Simulation summary

We ran DFT (r2SCAN) on interstitial H paired with Ti substituting for Cu in Cu (space group No. 225) (1.96 Å pair in a 108-site cell, 4 host atoms common to both first shells, H–Cu coordination number 5) and found that its change in relaxation volume upon pair formation is 0.2 Å3, its largest displacement among the host lattice atoms is 0.09 Å, its Ti Bader charge is 1.39 e, its nearest Ti–Cu separation is 2.54 Å, its off-centre shift of titanium relative to its lattice site is 0.06 Å and its H Bader charge is -0.36 e.

When interstitial O paired with Ta substituting for Al in Al (space group No. 225) (2.16 Å pair in a 108-site cell, 3 host atoms common to both first shells, O–Al coordination number 3) is calculated with DFT (r2SCAN), the change in relaxation volume upon pair formation is 2.4 Å3, the largest displacement among the host lattice atoms is 0.17 Å, the Ta Bader charge is -0.61 e, the nearest Ta–Al separation is 2.73 Å, the off-centre shift of tantalum relative to its lattice site is 0.16 Å and the O Bader charge is -1.76 e.

We ran DFT (r2SCAN) on interstitial C paired with Al substituting for Mo in Mo (space group No. 229) (1.90 Å pair in a 108-site cell, 4 host atoms common to both first shells, C–Mo coordination number 5) and found that its change in relaxation volume upon pair formation is -2.1 Å3, its largest displacement among the host lattice atoms is 0.33 Å, its Al Bader charge is 1.63 e, its nearest Al–Mo separation is 2.61 Å, its off-centre shift of aluminum relative to its lattice site is 0.37 Å and its C Bader charge is -1.83 e.